{"formula": "a-In-Ga-O (cation ratio In:Ga = 2:1)", "case": "In atom (bonded to 6 O; 3.31 Å from the defect) at an O vacancy holding one H (charge +1; as H on metal; the missing O was bonded to 1 In and 2 Ga; nearest metals Ga at 1.8 Å, Ga at 2.0 Å, In at 2.6 Å, In at 3.3 Å and In at 3.3 Å)", "xc": "LAK on r²SCAN geometries", "remark": "such values missed their lab check, which had only other elements; a learned potential made the glass", "quadrupole coupling C_Q of ¹¹⁵In [MHz]": 116}
{"formula": "a-In-Zn-O (cation ratio In:Zn = 2:1)", "case": "In atom (bonded to 6 O; 3.99 Å from the defect) at an O vacancy holding one H (charge -1; as H on metal; the missing O was bonded to 3 In and 1 Zn; nearest metals In at 1.8 Å, In at 2.3 Å, Zn at 2.7 Å, In at 3.7 Å and In at 3.8 Å)", "xc": "DFT-r2SCAN", "remark": "such values missed their lab check, which had only other elements; a learned potential made the glass; it may ionize in a larger cell; metals trap two of the electrons, and in HSE06 such forms are almost never as stable as charge +1", "quadrupole coupling C_Q of ¹¹⁵In [MHz]": 197, "field-gradient asymmetry η": 0.54}